DFT results

Calculations on Mg9N18ScZr8 in C2/m, monoclinic with r2SCAN yield an E_form of -1.56 eV/atom.